Relaxed structures from a DFT study of F on O's site next to a vacancy of O in BeO (P63mc)

They can include metastable forms and reference structures, such as a clean host or a free molecule. Learned potentials proposed many of the starting structures, and made any amorphous part.

A periodic cell (Be150FO148, charge +1), relaxed in DD-r2SCAN (33.8% exact exchange):
299
Lattice="13.3467 0 0 -6.6734 11.5586 0 0 0 12.998" pbc="T T T"
Be 0 1.541 0.001
Be 2.668 1.54 0.002
Be 5.338 1.537 0.003
Be 8.008 1.537 0.002
Be 10.678 1.54 0.001
Be -1.334 3.853 0.001
Be 1.333 3.853 0.002
Be 4 3.851 0.004
Be 6.673 3.85 0.004
Be 9.346 3.851 0.003
Be -2.666 6.166 0.001
Be -0.001 6.166 0.001
Be 2.665 6.167 0.003
Be 5.336 6.166 0.004
Be 8.01 6.166 0.002
Be -4.001 8.479 0.001
Be -1.334 8.477 0
Be 1.332 8.477 0.001
Be 4 8.479 0.002
Be 6.673 8.481 0.003
Be -5.339 10.79 0.001
Be -2.669 10.788 0.001
Be -0.001 10.786 0.001
Be 2.668 10.788 0.001
Be 5.338 10.79 0.001
O 0 1.542 1.638
O 2.669 1.542 1.638
O 5.339 1.541 1.638
O 8.008 1.541 1.637
O 10.677 1.542 1.638
O -1.335 3.854 1.638
O 1.335 3.853 1.638
O 4.004 3.853 1.638
O 6.674 3.856 1.642
O 9.343 3.854 1.638
O -2.671 6.165 1.637
O -0.001 6.165 1.638
O 2.669 6.165 1.638
O 5.341 6.164 1.642
O 8.007 6.164 1.64
O -4.005 8.476 1.637
O -1.336 8.476 1.637
O 1.334 8.476 1.637
O 4.003 8.477 1.637
O 6.674 8.477 1.638
O -5.339 10.788 1.638
O -2.67 10.788 1.638
O -0.001 10.788 1.637
O 2.669 10.788 1.637
O 5.339 10.788 1.638
Be 1.334 0.771 2.166
Be 4.003 0.77 2.166
Be 6.673 0.768 2.166
Be 9.344 0.769 2.166
Be 12.013 0.771 2.166
Be 0 3.082 2.166
Be 2.666 3.081 2.166
Be 5.335 3.079 2.162
Be 8.012 3.078 2.161
Be 10.68 3.081 2.166
Be -1.334 5.394 2.166
Be 1.333 5.394 2.166
Be 3.999 5.393 2.162
Be 6.675 5.395 2.157
Be 9.347 5.393 2.159
Be -2.668 7.707 2.165
Be -0.001 7.706 2.166
Be 2.667 7.707 2.166
Be 5.337 7.712 2.161
Be 8.009 7.71 2.159
Be -4.004 10.019 2.166
Be -1.335 10.017 2.166
Be 1.334 10.018 2.166
Be 4.003 10.02 2.166
Be 6.673 10.021 2.166
O 1.335 0.771 3.804
O 4.004 0.771 3.805
O 6.673 0.771 3.805
O 9.343 0.771 3.804
O 12.012 0.771 3.804
O 0 3.083 3.804
O 2.671 3.084 3.805
O 5.34 3.082 3.803
O 8.01 3.08 3.8
O 10.676 3.084 3.805
O -1.338 5.395 3.806
O 1.334 5.395 3.805
O 4.004 5.396 3.803
O 6.678 5.397 3.827
O 9.341 5.397 3.807
O -2.671 7.706 3.804
O -0.001 7.706 3.804
O 2.669 7.706 3.805
O 5.337 7.71 3.8
O 8.009 7.703 3.807
O -4.005 10.015 3.806
O -1.335 10.017 3.804
O 1.334 10.018 3.804
O 4.004 10.018 3.804
O 6.674 10.016 3.805
Be 0 1.542 4.332
Be 2.669 1.541 4.332
Be 5.338 1.536 4.331
Be 8.01 1.535 4.33
Be 10.678 1.54 4.331
Be 6.677 3.828 4.304
Be -1.334 3.853 4.331
Be 1.333 3.853 4.332
Be 4.001 3.852 4.328
Be 9.345 3.85 4.328
Be -2.667 6.168 4.33
Be -0.001 6.166 4.331
Be 2.664 6.167 4.331
Be 5.319 6.181 4.304
Be 8.029 6.177 4.302
Be -4 8.478 4.33
Be -1.334 8.477 4.331
Be 1.332 8.477 4.332
Be 3.999 8.482 4.33
Be 6.672 8.48 4.328
Be -5.339 10.79 4.331
Be -2.669 10.787 4.331
Be -0.001 10.786 4.332
Be 2.668 10.788 4.331
Be 5.338 10.79 4.331
O 0 1.542 5.97
O 2.671 1.543 5.971
O 8.007 1.548 5.972
O 10.676 1.543 5.97
O 5.342 1.551 5.972
O -1.337 3.854 5.97
O 1.336 3.854 5.971
O 4.01 3.857 5.971
O 6.687 3.876 5.963
O 9.338 3.858 5.97
O -2.69 6.162 5.971
O -0.004 6.164 5.97
O 2.679 6.163 5.972
O 5.365 6.166 5.963
O -4.017 8.46 5.971
O -1.341 8.473 5.971
O 1.334 8.475 5.971
O 4.009 8.473 5.972
O 6.675 8.47 5.97
O -5.339 10.787 5.97
O -2.672 10.786 5.97
O -0.002 10.789 5.971
O 2.669 10.788 5.97
O 5.34 10.787 5.97
Be 6.764 5.447 6.142
Be 1.334 0.772 6.498
Be 4.002 0.771 6.496
Be 6.673 0.769 6.497
Be 9.345 0.77 6.496
Be 12.013 0.772 6.498
Be 0.001 3.082 6.498
Be 2.667 3.082 6.497
Be 5.337 3.09 6.492
Be 8.015 3.083 6.492
Be 10.683 3.081 6.498
Be -1.337 5.391 6.497
Be 1.334 5.393 6.496
Be 4.01 5.39 6.492
Be 9.326 5.393 6.481
Be -2.673 7.704 6.497
Be -0.002 7.706 6.498
Be 2.668 7.707 6.497
Be 5.342 7.713 6.492
Be 7.998 7.693 6.481
Be -4.008 10.018 6.497
Be -1.336 10.016 6.498
Be 1.334 10.017 6.498
Be 4.004 10.02 6.496
Be 6.675 10.023 6.498
O 1.335 0.771 8.136
O 4.003 0.771 8.135
O 6.673 0.772 8.137
O 9.343 0.771 8.135
O 12.012 0.771 8.136
O -0.001 3.083 8.136
O 2.674 3.085 8.136
O 5.347 3.091 8.137
O 8.001 3.089 8.138
O 10.672 3.085 8.136
O -1.338 5.394 8.134
O 1.334 5.394 8.135
O 4.015 5.397 8.137
O 9.326 5.396 8.126
O -2.673 7.704 8.136
O -0.002 7.705 8.136
O 2.67 7.705 8.137
O 5.34 7.697 8.138
O 8.001 7.691 8.126
O -4.007 10.015 8.134
O -1.336 10.017 8.136
O 1.334 10.018 8.136
O 4.004 10.018 8.135
O 6.673 10.012 8.136
F 6.672 5.394 8.207
Be 0 1.542 8.666
Be 2.666 1.54 8.667
Be 5.332 1.523 8.667
Be 8.014 1.522 8.668
Be 10.68 1.539 8.667
Be 6.673 3.721 8.717
Be 3.996 3.849 8.674
Be 9.349 3.846 8.671
Be -1.333 3.851 8.667
Be 1.332 3.852 8.667
Be -2.653 6.168 8.664
Be -0.001 6.166 8.665
Be 2.65 6.168 8.667
Be 5.224 6.231 8.717
Be 8.113 6.225 8.706
Be -3.994 8.489 8.664
Be -1.333 8.478 8.666
Be 1.33 8.478 8.666
Be 3.99 8.492 8.668
Be 6.671 8.486 8.671
Be -5.34 10.791 8.667
Be -2.669 10.787 8.665
Be -0.001 10.784 8.666
Be 2.668 10.788 8.666
Be 5.338 10.792 8.667
O 0 1.541 10.302
O 2.669 1.542 10.302
O 5.338 1.543 10.301
O 8.008 1.543 10.301
O 10.677 1.542 10.302
O -1.336 3.853 10.301
O 1.334 3.853 10.302
O 4.005 3.854 10.304
O 6.673 3.851 10.301
O 9.341 3.854 10.302
O -2.673 6.163 10.297
O -0.001 6.164 10.301
O 2.67 6.163 10.301
O 5.337 6.166 10.301
O 8.008 6.165 10.295
O -4.008 8.475 10.297
O -1.337 8.476 10.301
O 1.334 8.476 10.302
O 4.005 8.476 10.301
O 6.673 8.475 10.302
O -5.34 10.788 10.301
O -2.671 10.788 10.301
O -0.001 10.788 10.302
O 2.669 10.788 10.301
O 5.338 10.788 10.302
Be 1.333 0.772 10.833
Be 4 0.768 10.834
Be 6.672 0.767 10.835
Be 9.345 0.768 10.834
Be 12.013 0.772 10.833
Be 0 3.081 10.833
Be 2.663 3.079 10.835
Be 5.327 3.074 10.846
Be 8.019 3.074 10.845
Be 10.682 3.079 10.834
Be -1.333 5.392 10.833
Be 1.33 5.393 10.834
Be 3.991 5.388 10.846
Be 6.673 5.394 10.844
Be 9.353 5.389 10.843
Be -2.668 7.707 10.833
Be -0.001 7.706 10.833
Be 2.665 7.708 10.835
Be 5.337 7.72 10.845
Be 8.008 7.718 10.843
Be -4.005 10.021 10.833
Be -1.336 10.017 10.833
Be 1.334 10.017 10.833
Be 4.003 10.022 10.835
Be 6.673 10.024 10.834
O 1.334 0.771 12.469
O 4.004 0.771 12.469
O 6.673 0.771 12.468
O 9.342 0.771 12.468
O 12.011 0.771 12.469
O -0.001 3.083 12.469
O 2.669 3.083 12.469
O 5.339 3.083 12.471
O 8.007 3.083 12.471
O 10.676 3.083 12.468
O -1.336 5.395 12.468
O 1.334 5.395 12.469
O 4.004 5.395 12.471
O 6.673 5.394 12.466
O 9.341 5.395 12.469
O -2.671 7.705 12.467
O -0.001 7.706 12.468
O 2.669 7.706 12.468
O 5.339 7.705 12.471
O 8.007 7.705 12.469
O -4.005 10.017 12.468
O -1.336 10.017 12.468
O 1.334 10.018 12.469
O 4.004 10.018 12.468
O 6.673 10.017 12.468

A periodic cell (Be150FO148, net moment 1 μB), relaxed in DD-r2SCAN (33.8% exact exchange):
299
Lattice="13.3467 0 0 -6.6734 11.5586 0 0 0 12.998" pbc="T T T"
Be -0.015 1.518 -0.001
Be 2.667 1.517 0.001
Be 7.996 1.545 0
Be 10.664 1.535 0
Be 1.318 3.739 0.015
Be -1.363 3.841 0.001
Be 6.642 3.877 0.006
Be 9.322 3.853 0.002
Be -2.704 6.166 0.002
Be -0.125 6.203 0.024
Be 3.214 6.164 0.013
Be 7.996 6.174 0.009
Be -3.997 8.482 0.003
Be 4.031 8.46 0
Be 6.705 8.507 0.009
Be -5.334 10.791 0.002
Be -2.664 10.789 -0.001
Be 2.669 10.779 -0.001
Be 5.337 10.783 0.001
Be 5.345 6.251 0.064
O -0.001 1.541 1.636
O 2.671 1.542 1.636
O 5.338 1.547 1.633
O 8.006 1.542 1.637
O 10.674 1.54 1.637
O -1.339 3.851 1.634
O 1.331 3.853 1.61
O 4.004 3.869 1.616
O 6.675 3.86 1.644
O 9.34 3.854 1.639
O -2.665 6.165 1.638
O 0.004 6.159 1.616
O 2.708 6.151 1.618
O 8.027 6.171 1.647
O -3.992 8.482 1.641
O -1.325 8.474 1.633
O 1.348 8.463 1.63
O 4.02 8.48 1.644
O 6.695 8.495 1.65
O -5.33 10.795 1.641
O -2.662 10.79 1.636
O 0.005 10.786 1.634
O 2.671 10.786 1.637
O 5.343 10.791 1.64
O 5.406 6.193 1.709
Be 1.369 5.4 2.133
Be 1.338 0.773 2.168
Be 4.008 0.774 2.165
Be 6.672 0.772 2.162
Be 9.339 0.768 2.165
Be 12.009 0.769 2.167
Be -0.007 3.08 2.165
Be 2.684 3.09 2.154
Be 5.336 3.094 2.153
Be 8.003 3.083 2.167
Be 10.67 3.079 2.167
Be -1.337 5.388 2.169
Be 4.044 5.406 2.158
Be 6.702 5.399 2.192
Be 9.347 5.395 2.172
Be -2.664 7.708 2.168
Be 0.012 7.708 2.163
Be 2.691 7.692 2.151
Be 5.363 7.724 2.191
Be 8.019 7.712 2.175
Be -3.997 10.022 2.169
Be -1.329 10.019 2.165
Be 1.341 10.011 2.16
Be 4.008 10.017 2.167
Be 6.682 10.027 2.173
O 1.336 0.774 3.803
O 4.006 0.772 3.801
O 6.673 0.77 3.801
O 9.342 0.77 3.803
O 12.012 0.773 3.804
O 0.001 3.084 3.796
O 2.672 3.087 3.792
O 5.339 3.085 3.799
O 8.009 3.081 3.806
O 10.677 3.082 3.803
O -1.33 5.394 3.799
O 1.342 5.395 3.781
O 4.016 5.395 3.807
O 6.69 5.391 3.826
O 9.349 5.394 3.809
O -2.664 7.706 3.804
O 0.005 7.703 3.795
O 2.677 7.703 3.798
O 5.348 7.718 3.824
O 8.014 7.708 3.813
O -4 10.02 3.805
O -1.332 10.016 3.801
O 1.337 10.014 3.799
O 4.006 10.02 3.806
O 6.678 10.024 3.81
Be 0 1.541 4.33
Be 2.671 1.545 4.327
Be 5.34 1.545 4.329
Be 8.007 1.541 4.332
Be 10.675 1.54 4.333
Be -1.335 3.852 4.33
Be 1.339 3.857 4.321
Be 4.009 3.857 4.328
Be 6.675 3.852 4.339
Be 9.341 3.852 4.335
Be -2.667 6.165 4.334
Be 0.008 6.162 4.323
Be 2.679 6.163 4.323
Be 5.348 6.168 4.337
Be 8.015 6.166 4.345
Be -4 8.479 4.336
Be -1.331 8.476 4.33
Be 1.342 8.473 4.326
Be 4.008 8.478 4.336
Be 6.68 8.482 4.344
Be -5.336 10.791 4.335
Be -2.666 10.79 4.332
Be 0.003 10.788 4.329
Be 2.67 10.787 4.331
Be 5.339 10.789 4.335
O -0.002 1.541 5.967
O 2.669 1.542 5.965
O 5.338 1.542 5.968
O 8.006 1.541 5.971
O 10.674 1.541 5.97
O -1.338 3.852 5.966
O 1.333 3.853 5.961
O 4.003 3.852 5.968
O 6.671 3.852 5.977
O 9.34 3.853 5.973
O -2.67 6.164 5.97
O 0 6.163 5.962
O 2.668 6.163 5.965
O 5.339 6.165 5.976
O 8.008 6.166 5.98
O -4.002 8.477 5.972
O -1.333 8.476 5.966
O 1.335 8.475 5.964
O 4.003 8.476 5.974
O 6.675 8.478 5.979
O -5.338 10.789 5.971
O -2.668 10.789 5.968
O 0 10.788 5.968
O 2.668 10.787 5.969
O 5.338 10.788 5.972
Be 1.334 0.771 6.496
Be 4.004 0.772 6.496
Be 6.671 0.771 6.498
Be 9.339 0.769 6.499
Be 12.009 0.77 6.498
Be -0.003 3.081 6.491
Be 2.669 3.082 6.492
Be 5.336 3.083 6.501
Be 8.003 3.082 6.503
Be 10.672 3.081 6.498
Be -1.338 5.393 6.492
Be 1.334 5.393 6.489
Be 4.005 5.394 6.497
Be 6.669 5.395 6.509
Be 9.339 5.394 6.503
Be -2.669 7.706 6.498
Be 0.001 7.706 6.491
Be 2.669 7.705 6.495
Be 5.338 7.704 6.507
Be 8.009 7.707 6.506
Be -4.003 10.018 6.499
Be -1.334 10.018 6.497
Be 1.334 10.017 6.497
Be 4.002 10.017 6.501
Be 6.673 10.018 6.502
O 1.33 0.77 8.132
O 4.001 0.77 8.133
O 6.669 0.77 8.136
O 9.337 0.769 8.137
O 12.006 0.769 8.135
O -0.009 3.079 8.13
O 2.662 3.08 8.13
O 5.332 3.083 8.138
O 8 3.083 8.14
O 10.67 3.081 8.136
O -1.344 5.392 8.13
O 1.326 5.39 8.131
O 3.996 5.392 8.135
O 6.661 5.396 8.148
O 9.334 5.393 8.14
O -2.672 7.705 8.135
O -0.004 7.705 8.13
O 2.666 7.704 8.132
O 5.334 7.701 8.145
O 8.006 7.705 8.14
O -4.005 10.017 8.135
O -1.336 10.017 8.134
O 1.332 10.015 8.135
O 4.001 10.016 8.137
O 6.67 10.018 8.137
Be 1.327 3.841 8.644
Be -0.015 6.166 8.643
Be -0.006 1.535 8.66
Be 2.665 1.538 8.661
Be 5.334 1.543 8.667
Be 8.002 1.542 8.668
Be 10.67 1.538 8.665
Be -1.345 3.85 8.659
Be 3.997 3.855 8.667
Be 6.664 3.856 8.674
Be 9.333 3.852 8.668
Be -2.681 6.165 8.662
Be 2.669 6.165 8.651
Be 5.32 6.16 8.692
Be 7.995 6.165 8.674
Be -4.008 8.476 8.666
Be -1.339 8.477 8.661
Be 1.334 8.475 8.663
Be 4.003 8.474 8.669
Be 6.67 8.475 8.669
Be -5.341 10.786 8.664
Be -2.671 10.788 8.663
Be -0.002 10.788 8.665
Be 2.666 10.786 8.667
Be 5.335 10.785 8.666
O -0.008 1.535 10.299
O 2.661 1.535 10.295
O 5.333 1.543 10.304
O 8 1.543 10.304
O 10.669 1.539 10.302
O -1.348 3.85 10.301
O 1.317 3.845 10.292
O 3.985 3.844 10.3
O 6.66 3.858 10.31
O 9.33 3.853 10.305
O -2.684 6.164 10.3
O -0.018 6.16 10.288
O 2.636 6.16 10.291
O 5.298 6.155 10.339
O 7.99 6.166 10.311
O -4.005 8.477 10.302
O -1.337 8.474 10.3
O 1.33 8.471 10.301
O 4.001 8.473 10.302
O 6.675 8.477 10.299
O -5.339 10.786 10.299
O -2.67 10.787 10.3
O -0.001 10.787 10.303
O 2.665 10.785 10.303
O 5.335 10.785 10.303
Be 1.315 5.383 10.706
Be 1.33 0.765 10.829
Be 4.001 0.77 10.828
Be 6.667 0.772 10.833
Be 9.333 0.768 10.833
Be 12.002 0.764 10.83
Be -0.021 3.068 10.823
Be 2.66 3.072 10.828
Be 5.324 3.091 10.836
Be 7.991 3.086 10.837
Be 10.66 3.078 10.831
Be -1.362 5.389 10.821
Be 9.321 5.395 10.833
Be -2.676 7.707 10.83
Be -0.003 7.707 10.819
Be 2.671 7.696 10.835
Be 5.34 7.705 10.845
Be 8.004 7.708 10.836
Be -4.005 10.018 10.831
Be -1.335 10.018 10.828
Be 1.334 10.012 10.833
Be 4.001 10.011 10.836
Be 6.673 10.016 10.832
Be 3.934 5.363 10.926
Be 6.64 5.402 10.856
F 1.086 5.299 12.393
O 1.327 0.763 12.468
O 4.002 0.767 12.466
O 6.664 0.774 12.469
O 9.331 0.767 12.469
O 12 0.766 12.468
O 2.626 3.035 12.46
O -0.026 3.061 12.466
O 5.303 3.113 12.465
O 7.987 3.089 12.473
O 10.658 3.078 12.468
O -1.38 5.391 12.466
O 6.655 5.417 12.489
O 9.324 5.395 12.47
O -2.667 7.706 12.469
O 0.001 7.685 12.461
O 2.701 7.672 12.452
O 8.024 7.716 12.475
O 5.404 7.776 12.467
O -3.998 10.021 12.469
O -1.331 10.014 12.466
O 1.337 9.998 12.469
O 4.004 10.017 12.471
O 6.686 10.038 12.47
Be 3.934 3.936 12.946
Be 5.325 1.562 12.994
Be 1.367 8.436 12.994
Be -1.336 8.484 12.995
Be 0.005 10.784 12.996

A periodic cell (Be150FO148, charge -1), relaxed in DD-r2SCAN (33.8% exact exchange):
299
Lattice="13.3467 0 0 -6.6734 11.5586 0 0 0 12.998" pbc="T T T"
Be 2.675 1.54 0
Be -1.335 3.853 0.003
Be 4.007 3.871 0.014
Be 5.334 6.167 0.015
Be -1.333 8.483 0
Be 1.352 8.47 0.014
Be 4.003 8.472 0.015
Be 1.325 3.746 0.087
Be -0.098 6.211 0.087
O -0.006 1.533 1.637
O 2.671 1.532 1.638
O 5.34 1.539 1.637
O 8.008 1.541 1.636
O 10.675 1.54 1.636
O 4.003 3.841 1.648
O -1.339 3.851 1.641
O 6.673 3.853 1.635
O 9.341 3.852 1.636
O -2.68 6.164 1.637
O 5.346 6.17 1.648
O 8.007 6.165 1.635
O -4.006 8.478 1.636
O -1.343 8.483 1.638
O 1.323 8.482 1.648
O 4.012 8.481 1.648
O 6.677 8.479 1.636
O -5.339 10.787 1.636
O -2.67 10.788 1.636
O -0.002 10.791 1.637
O 2.669 10.789 1.635
O 5.339 10.788 1.635
O 1.327 3.81 1.686
O -0.041 6.18 1.686
O 2.654 6.156 1.749
Be 1.334 0.768 2.166
Be 4.006 0.769 2.166
Be 6.672 0.771 2.166
Be 9.341 0.768 2.165
Be 12.008 0.764 2.166
Be -0.012 3.068 2.188
Be 2.679 3.073 2.185
Be 5.336 3.085 2.166
Be 8.004 3.083 2.165
Be 10.673 3.08 2.167
Be -1.353 5.391 2.188
Be 1.354 5.406 2.181
Be 3.971 5.411 2.152
Be 6.666 5.396 2.166
Be 9.335 5.394 2.166
Be -2.673 7.707 2.166
Be -0.004 7.72 2.185
Be 2.667 7.669 2.152
Be 5.335 7.704 2.167
Be 8.005 7.706 2.164
Be -4.005 10.017 2.165
Be -1.336 10.021 2.166
Be 1.335 10.014 2.166
Be 4.002 10.011 2.166
Be 6.671 10.015 2.164
O 1.332 0.768 3.803
O 4.005 0.768 3.803
O 6.673 0.771 3.804
O 9.341 0.772 3.803
O 12.008 0.768 3.804
O -0.017 3.069 3.81
O 2.673 3.071 3.807
O 5.345 3.076 3.802
O 8.008 3.081 3.803
O 10.67 3.079 3.805
O -1.355 5.387 3.81
O 1.311 5.381 3.819
O 4.017 5.384 3.812
O 6.679 5.391 3.802
O 9.338 5.393 3.804
O -2.673 7.706 3.803
O -0.009 7.715 3.807
O 2.667 7.723 3.812
O 5.342 7.708 3.801
O 8.008 7.706 3.803
O -4.005 10.017 3.803
O -1.337 10.02 3.803
O 1.332 10.026 3.802
O 4.004 10.025 3.802
O 6.673 10.018 3.803
Be -0.005 1.535 4.339
Be 2.67 1.537 4.336
Be 5.339 1.541 4.334
Be 8.007 1.541 4.334
Be 10.674 1.539 4.335
Be -1.343 3.849 4.341
Be 1.329 3.842 4.323
Be 4.008 3.853 4.327
Be 6.672 3.853 4.333
Be 9.339 3.852 4.335
Be -2.678 6.164 4.339
Be -0.013 6.166 4.323
Be 2.669 6.165 4.298
Be 5.338 6.162 4.323
Be 8.004 6.164 4.334
Be -4.007 8.476 4.334
Be -1.338 8.479 4.336
Be 1.336 8.48 4.327
Be 4.001 8.477 4.323
Be 6.671 8.475 4.331
Be -5.341 10.787 4.334
Be -2.67 10.788 4.335
Be 0 10.789 4.334
Be 2.668 10.787 4.333
Be 5.336 10.786 4.334
O 1.331 3.829 5.939
O -0.023 6.174 5.939
O 2.668 6.164 5.928
O -0.003 1.533 5.972
O 2.669 1.532 5.968
O 5.339 1.539 5.971
O 8.008 1.541 5.971
O 10.676 1.54 5.972
O 4.005 3.842 5.954
O -1.339 3.851 5.972
O 6.673 3.853 5.97
O 9.341 3.853 5.972
O -2.678 6.167 5.972
O 5.348 6.17 5.953
O 8.008 6.165 5.971
O -4.006 8.478 5.971
O -1.343 8.482 5.968
O 1.325 8.484 5.954
O 4.013 8.483 5.953
O 6.677 8.479 5.967
O -5.339 10.787 5.971
O -2.67 10.788 5.971
O -0.002 10.79 5.971
O 2.669 10.789 5.97
O 5.339 10.788 5.971
Be 1.321 5.387 6.428
Be 1.335 0.77 6.503
Be 4.003 0.771 6.502
Be 6.672 0.77 6.502
Be 9.342 0.768 6.502
Be 12.012 0.768 6.504
Be 0.002 3.081 6.498
Be 2.669 3.082 6.488
Be 5.334 3.085 6.5
Be 8.005 3.084 6.502
Be 10.677 3.083 6.504
Be -1.335 5.398 6.498
Be 4.002 5.395 6.462
Be 6.668 5.397 6.499
Be 9.34 5.396 6.504
Be -2.671 7.707 6.503
Be -0.001 7.706 6.488
Be 2.669 7.705 6.462
Be 5.337 7.705 6.49
Be 8.006 7.706 6.5
Be -4.005 10.018 6.501
Be -1.335 10.018 6.502
Be 1.334 10.013 6.5
Be 4.004 10.012 6.499
Be 6.673 10.016 6.5
O 1.284 5.365 7.999
O 1.336 0.771 8.138
O 4.004 0.771 8.138
O 6.674 0.771 8.139
O 9.343 0.77 8.138
O 12.013 0.769 8.14
O -0.002 3.077 8.13
O 2.672 3.08 8.116
O 5.337 3.084 8.135
O 8.008 3.084 8.138
O 10.678 3.083 8.139
O -1.341 5.396 8.13
O 4.021 5.388 8.063
O 6.672 5.397 8.135
O 9.342 5.396 8.14
O -2.669 7.708 8.138
O -0.001 7.71 8.116
O 2.672 7.724 8.063
O 5.341 7.708 8.123
O 8.009 7.707 8.136
O -4.003 10.018 8.138
O -1.334 10.018 8.138
O 1.335 10.016 8.135
O 4.005 10.016 8.135
O 6.675 10.018 8.136
Be 1.347 3.882 8.644
Be 2.638 6.147 8.603
Be 0.031 6.161 8.644
Be 0.004 1.55 8.668
Be 5.337 1.549 8.667
Be 8.008 1.542 8.666
Be 10.679 1.542 8.667
Be 2.67 1.555 8.667
Be -1.324 3.859 8.662
Be 3.988 3.882 8.653
Be 6.666 3.858 8.665
Be 9.344 3.855 8.667
Be -2.66 6.164 8.668
Be 5.31 6.164 8.652
Be 8.002 6.165 8.667
Be 1.351 8.449 8.653
Be -4.002 8.476 8.667
Be -1.323 8.471 8.667
Be 3.988 8.453 8.652
Be 6.667 8.473 8.664
Be -5.339 10.79 8.667
Be -2.667 10.79 8.667
Be 0.005 10.783 8.667
Be 2.67 10.78 8.665
Be 5.336 10.783 8.667
O 5.338 1.549 10.303
O 8.01 1.543 10.303
O 10.682 1.545 10.303
O 0.01 1.559 10.305
O 2.672 1.554 10.306
O -1.318 3.863 10.303
O 1.372 3.897 10.271
O 3.994 3.873 10.293
O 6.67 3.858 10.302
O 9.348 3.855 10.303
O -2.649 6.165 10.305
O 0.057 6.176 10.271
O 5.308 6.168 10.291
O 8.005 6.166 10.303
O 3.992 8.449 10.291
O -4 8.476 10.303
O -1.322 8.473 10.306
O 1.347 8.458 10.293
O 6.671 8.475 10.301
O -5.337 10.792 10.303
O -2.666 10.79 10.304
O 0.006 10.785 10.303
O 2.672 10.784 10.302
O 5.338 10.785 10.303
Be 1.75 5.634 10.439
Be 1.339 0.783 10.828
Be 4.003 0.781 10.828
Be 6.674 0.771 10.83
Be 9.346 0.767 10.83
Be 12.019 0.777 10.827
Be 0.047 3.137 10.816
Be 2.659 3.129 10.825
Be 5.325 3.103 10.832
Be 8.006 3.087 10.83
Be 10.692 3.091 10.828
Be -1.264 5.408 10.816
Be 3.889 5.444 10.783
Be 6.647 5.4 10.831
Be 9.351 5.398 10.827
Be 2.655 7.582 10.783
Be -2.656 7.704 10.828
Be 0.035 7.674 10.825
Be 5.322 7.697 10.827
Be 8.005 7.706 10.829
Be -4.002 10.019 10.83
Be -1.327 10.012 10.828
Be 1.345 9.996 10.832
Be 3.996 9.992 10.831
Be 6.672 10.016 10.829
Be 2.667 6.164 12.378
O 1.336 0.773 12.47
O 4.005 0.773 12.468
O 6.674 0.771 12.467
O 9.344 0.772 12.467
O 12.012 0.772 12.466
O 0.006 3.083 12.476
O 2.656 3.095 12.484
O 5.338 3.079 12.47
O 8.009 3.083 12.467
O 10.682 3.085 12.468
O -1.332 5.4 12.476
O 4.059 5.377 12.5
O 6.68 5.397 12.468
O 9.344 5.394 12.466
O -2.667 7.707 12.47
O 0.004 7.689 12.484
O 5.344 7.709 12.469
O 8.011 7.708 12.467
O 2.682 7.763 12.5
O -4.002 10.019 12.468
O -1.333 10.018 12.468
O 1.331 10.019 12.47
O 4.01 10.022 12.468
O 6.676 10.02 12.467
F 1.204 5.319 12.811
Be -0.006 1.533 12.994
Be 5.34 1.546 12.996
Be 8.008 1.542 12.995
Be 10.677 1.541 12.995
Be 6.668 3.858 12.994
Be 9.342 3.853 12.995
Be -2.68 6.165 12.994
Be 8.004 6.165 12.994
Be -4.004 8.477 12.996
Be 6.67 8.475 12.995
Be -5.338 10.788 12.996
Be -2.667 10.79 12.995
Be 0.004 10.788 12.996
Be 2.671 10.782 12.994
Be 5.337 10.785 12.994
